DFT results

Within HSE06 on r2SCAN+rVV10 geometries, sphalerite-structure ZnS:Ca (25 at.% of cations) (σ = 0, single SQS configuration, Zn36Ca12S48) (remark: not checked against measurements) is found to have a valence band top measured from that of the wurtzite phase, using anion alignment of 0.00 eV and a lowest unoccupied level relative to that of the wurtzite phase, aligned at the anions of -0.08 eV.
Within r2SCAN+rVV10, Y/Nb co-substituted Pca2₁ HfO2 (Y on 6.25% of cation sites, Nb on 6.25% of cation sites) (εxx = εyy = 0% referred to the polar phase's (001) plane, this phase's own lowest-energy orientation, one SQS realization, Hf28Y2Nb2O64) is found to have a Q_Bader(Y), mean of 2.25 e, a Q_Bader(Hf), mean of 2.73 e, a Q_Bader(Nb), mean of 2.88 e and a Q_Bader(O), mean of -1.35 e.
Within r2SCAN+rVV10, rutile TiO2 with 1 Y for Ti and 1 interstitial Li in 16 formula units (lowest arrangement found, stress-free, space group P1, the ideal rutile cell's axes a ≤ b) (remark: not checked against measurements; the rutile cell can't hold a distortion that may lower it) is found to have a unit cell parameter a of 4.613 angstrom, a b of 4.663 angstrom, a c lattice parameter of 2.983 angstrom, a V/f.u. of 32.08 Å3 and a greatest deviation of any interaxial angle from 90° of 0.5 deg.
Within HSE06 ΔSCF on r2SCAN geometries, an O atom (neighbours Ga at 1.89 Å (which has 4 O), Ga at 1.94 Å (4 O), Ga at 2.00 Å (6 O), Zn at 2.26 Å (5 O)) in amorphous 1:4:1 indium-gallium-zinc oxide (melt-quench model no. 8, without defects) (remark: not checked against measurements; a learned potential made the glass) is found to have an O 1s core-level shift (CLS) from the mean O binding energy in the pristine film of 0.21 eV.
Within hybrid DFT (HSE06), a Mo interstitial defect in alpha-Al2O3 (total spin moment of 2 μB in the +2 charge state and 1 μB in the +1 charge state) (remark: such barriers missed their lab check, and real ones can be far lower) is found to have a Marcus barrier for electron capture in charge state +2 of 0.81 eV.
The reaction H2(g) + CH3* → H* + CH4(g) (exchange with a surface group; the molecule's H atom bonds to the surface group's C atom, and the rest of the molecule stays on the surface) at a surface In atom on otherwise unpassivated InN(11-20) surface (with an H-terminated N neighbour, 1.40 nm² supercell) was studied in r2SCAN+rVV10, where its transition-state interatomic distance of the H–C bond made in the reaction equals 1.49 angstrom, its d(H–H) at the TS (bond cleaved) equals 1.00 angstrom, its R(In-C) in the transition-state geometry, bond broken equals 2.35 angstrom and its lower bound on ν_imag at the transition state equals 1092 1/cm.
Within transition-state theory on r2SCAN+rVV10, a single Al adatom on 3%-biaxially-tensile-strained monolayer WSe2 (remark: this method missed its lab check on barriers; may depend on the cell and k-mesh) is found to have a hopping rate per path in the easiest direction at 25 °C of 1.3e+07 s⁻¹, a hopping rate per path in the easiest direction at 100 °C of 1.7e+08 s⁻¹, a hopping rate per path in the easiest direction at 250 °C of 3.3e+09 s⁻¹ and a hopping rate per path in the easiest direction at 400 °C of 1.7e+10 s⁻¹.
A pair made of Sr at the Hf position and W at the Hf position in monoclinic HfO2 (charge -2, spin 1, about C1 symmetry, nucleus: Hf with 7 O at 2.04 to 2.24 Å, 3.53 Å from the atom with the most spin) was studied in r2SCAN on HSE06 geometries, where its atomic spin population (Voronoi partitioning) equals 0.004 electrons.